non-crystalline SiO₂ with 4.1 surface OH groups per square nanometer, reaction O-[C8H11O2Si]* + HfCl4 → O-HfCl3* + [C8H11O2Si]Cl at a full inhibitor layer of trimethoxy(phenyl)silane (bound by SiPh(OMe)3 + H* → SiC8H11O2* + CH4O; 2.1 per nm²), surface cell area 1.45 nm², p = 10 Pa by transition-state theory on ωB97M-V//r2SCAN+rVV10 (remark: not checked against measurements; one patch of a glass that a learned potential made; the slab has a lower form; with estimated vibrations) → log10 of the net rate per site in s⁻¹, ignoring competing reactions (150 °C) -17.6, log10 of the net rate per site in s⁻¹, ignoring competing reactions (250 °C) -11.8, log10 of the net rate per site in s⁻¹, ignoring competing reactions (350 °C) -9.1
HN(CH₃)₂ on the Si/Ti-terminated C54 TiSi₂(131) surface (a < b < c setting) by detailed balance with unit sticking on optB88-vdW//rev-vdW-DF2 (remark: the same calculation in rev-vdW-DF2 missed its lab check on binding energies) → log10 of the desorption rate constant in s⁻¹ (200 °C) -1.0, log10 of the desorption rate constant in s⁻¹ (300 °C) 2.0, log10 of the desorption rate constant in s⁻¹ (400 °C) 4.1
Si(110), with one H on each top Si atom, etch step (*Si)(*SiH)2SiCl + H2O(g) → (*Si)(*SiH)SiCl(OH) + *SiH2 (H2O breaking the Si-Si chain bond), 1.25 nm² cell by HSE06-D3(BJ)//r2SCAN+rVV10 (remark: not checked against measurements) → adsorption energy before reaction (negative if bound) -0.17 eV, reaction energy (from the separated reactants to the product) 0.64 eV
a vacancy of Se in free-standing monolayer GeSe (puckered) by dielectric-dependent range-separated hybrid r2SCAN → most stable charge with Fermi level in mid gap 0.00 e, highest stable charge 1 e, lowest stable charge -2 e
β-Si₃N₄(0001), surface coverage 6.0 NH₂ nm⁻² and 6.0 NH nm⁻², reaction N-H* + SiH2I2 → N-SiH2I* + HI (first ligand exchange), slab model with a 1.50 nm² lateral cell by r2SCAN+rVV10 → zero-point correction to the activation barrier (from the adsorbed state) 0.01 eV, zero-point correction to the transition-state energy (relative to the separated reactants) 0.08 eV, zero-point correction to the adsorption energy before reaction 0.07 eV, zero-point correction to the reaction energy (from the separated reactants to the separated products) -0.14 eV
first intermediate in the aqueous cleavage of the Si-N bond of Si(OPO(OH)2)(OH)2-NHSiH3 (a cluster model of nitride in phosphoric acid) by HF2⁻, 3 further explicit waters, etchant at 1 mol/L, associative path; at this point: adduct by ωB97M-V/SMD//B3LYP-D4 → Si-N Wiberg bond order (bond to the leaving group) 0.76, intrinsic atomic orbital charge on the central Si 1.87 e, intrinsic atomic orbital charge on the leaving N -1.19 e, Si-F Wiberg bond order (new bond) 0.48
low-density non-crystalline InGaZnO₄ (mass density 4.75 g/cm³), O atom (bonded to 2 Ga and 1 Zn; 3.35 Å from the defect) at interstitial H (charge -1; as H on metal; nearest metals Ga at 1.6 Å, Ga at 2.0 Å, Ga at 2.8 Å, Zn at 3.3 Å and In at 3.4 Å) by r2SCAN (remark: such values missed their lab check; a learned potential made the glass; usually not the lowest form at this charge) → quadrupole coupling C_Q of ¹⁷O 5.74 MHz, field-gradient asymmetry η 0.55
Cl⁻ + CoFCl⁺ ion-pair channel of gas-phase CoFCl₂ under electron impact by PBE0-D3(BJ)//ωB97X-D3(BJ) (remark: not checked against measurements) → thermochemical threshold energy at 0 K 9.14 eV
reaction of adsorbed H₂O with adsorbed Cl to form adsorbed HCl and OH on silicon-terminated RhSi(011) (MnP-type structure with b < a < c) by RPBE//rev-vdW-DF2 (remark: not checked against measurements) → reaction energy (each species adsorbed separately) 0.42 eV
amorphous In-Zn oxide (In:Zn = 1:3), In atom (bonded to 5 O at 2.12 to 2.24 Å), defect-free, quenched sample 4 by LAK on r2SCAN geometries (remark: such values missed their lab check, which had only other elements; a learned potential made the glass; the sign means little, as η is near 1) → quadrupole coupling C_Q of ¹¹⁵In -156 MHz
amorphous multicomponent oxide with In, Ga and Zn cations in a mole ratio of 2:3:1, In atom (bonded to 5 O; 3.70 Å from the defect) at interstitial H (charge +1; as a hydroxyl; nearest metals Ga at 2.4 Å, Ga at 2.5 Å, Ga at 2.8 Å, Ga at 2.8 Å and In at 3.2 Å) by r2SCAN (remark: not checked against measurements; a learned potential made the glass; without the cell's charged background, about 0.2 eV higher per unit of positive charge; with the core hole its sign may differ) → initial-state In 1s binding-energy shift (relative to its element's mean in the defect-free film) 0.28 eV, initial-state In 1s binding-energy shift (relative to the same atom without the defect) 0.11 eV
TiN(100) (bare) vs. a-Si₃N₄ (NH₂: 4.3 nm⁻², NH: 4.3 nm⁻²), initial uptake of bis(ethylcyclopentadienyl)ruthenium after the inhibitor acetylacetone (enol) (100 Pa; a full layer wherever it stays), under 10 Pa of precursor by transition-state theory on optB88-vdW//r2SCAN+rVV10 (no better than guessing on published processes) (remark: r2SCAN+rVV10 missed its lab check on sticking probabilities; first steps on ideal surfaces, not a film's selectivity; one patch of a glass that a learned potential made; the slab has a lower form; this approach missed its lab check on selectivity; uptake on Si3N4 is rough; uptake on TiN(100) is rough) → log10 of the uptake rate on TiN(100) over that on Si3N4 (150 °C) -18.7, log10 of the uptake rate on TiN(100) over that on Si3N4 (250 °C) -15.1, log10 of the uptake rate on TiN(100) over that on Si3N4 (350 °C) -12.6
copper (Fm-3m), free-standing 2.27 nm thick (111) film, conduction along [1-21] at 300 K, 11 atomic planes thick by RPBE on rescaled r2SCAN geometries (remark: not checked against measurements) → ballistic conductance per width 31.4 G₀/nm, ballistic conductance per cross-sectional area 1.04 ×10¹⁵ S/m², ratio to the bulk's ballistic conductance per area 0.971, ratio to the bulk's conductivity (at the same constant relaxation time) 0.947
gaseous TeCl, name: tellurium monochloride by binary-encounter-Bethe (BEB) theory on Hartree-Fock orbitals with an ωB97M-V threshold (remark: not checked against measurements) → total electron-impact ionization cross section at 10 eV 0.284 Å², total electron-impact ionization cross section at 12 eV 0.959 Å², total electron-impact ionization cross section at 15 eV 2.24 Å², total electron-impact ionization cross section at 20 eV 4.33 Å², total electron-impact ionization cross section at 30 eV 6.75 Å², total electron-impact ionization cross section at 50 eV 8.22 Å²
gas-phase dissociative ionization e⁻ + InMe(SMe) → In(SMe)⁺ + CH3 + 2 e⁻ by PBE0-D3(BJ)//ωB97X-D3(BJ) (remark: not checked against measurements) → thermochemical threshold energy at 0 K 8.69 eV
wurtzite AlN with In on 8.33% of the cation sites and La on 8.33% of the cation sites, stress-free, one quasi-random Al40In4La4N48 cell, single domain by HSE06 (remark: not checked against measurements) → elastic constant C11 324 GPa, elastic constant C12 133 GPa, elastic constant C13 107 GPa, elastic constant C33 323 GPa, elastic constant C44 90 GPa
GaF3(01-12) with one added GaF3 unit, reaction GaCl2* + F* → GaFCl2(g) at the added Ga atom (originally bonded to 6 F), 2.01 nm² cell by rev-vdW-DF2//r2SCAN+rVV10 (remark: not checked against measurements) → desorption energy of the etch product 1.94 eV
interstitial Al atom in organosilicate glass (SiCOH) with one methyl per three Si atoms, charge: 0, configurational average over supercells by r2SCAN (remark: not checked against measurements; the glass is a bond-switching model; a lower path may be missing) → barrier to migrate 10 Å from its lowest site 2.30 eV
V_O–S complex near the a-Al₂O₃/bixbyite In₂O₃(001) interface, distance from interface 1 into the amorphous Al₂O₃: 0.1 Å by HSE06 (remark: one site in one model; this method missed its lab check) → transition level above valence band of bixbyite In2O3 (+2/0) 1.87 eV
twofold-coordinated N with a dangling bond (bonded to two Si) near Si₃N₄/Al₀.₂₅Ga₀.₇₅N interfaces on polar Al₀.₂₅Ga₀.₇₅N faces, 3.4 Å deep in a-Si₃N₄ on N-face Al₀.₂₅Ga₀.₇₅N (000-1), interface 2 by HISS (remark: one site in one model; the same calculation in HSE06 missed its lab check) → transition level above valence band of Al0.25Ga0.75N (0/-1) 2.38 eV
a shorted capacitor of polar (Pca21) Hf0.5Zr0.5O2 (001) between W(110) electrodes, 8 cation planes thick, ordered alloy, bcc W strained to fit the film, abrupt single-domain model, polarization counted from cubic fluorite, with Al in place of all the outermost cations and 1/2 O removed for each outermost cation at its top interface, polarized away from the top interface, planes counted from the interface that the polarization points away from by r2SCAN+rVV10 (remark: not checked against measurements) → mean cation Bader charge in cation plane 7 2.66 e, mean cation Bader charge in cation plane 8 2.31 e
ZrCuSiAs (P4/nmm), r2SCAN-relaxed structure by HSE06 + Boltzmann transport with a constant mean free path (remark: the same calculation in r2SCAN missed its lab check; so anisotropic that a polycrystal's value can lie far from the mean) → apparent carrier density from the size of the mean Hall coefficient at 295 K 0.852 ×10²² cm⁻³, Hall mobility at 295 K per nm of mean free path 2.26 cm²/(V s)
CF on a suspended single layer of MoS₂, molecularly adsorbed at 0.72 per nm² by r2SCAN+rVV10 (remark: not checked against measurements) → adsorption energy (negative if bound) -0.62 eV
zinc-blende aluminium arsenide (F-43m), carbon dopant on an arsenic site by DD-RSH-CAM (remark: this method missed its lab check) → highest stable charge 0.00 e, lowest stable charge -1 e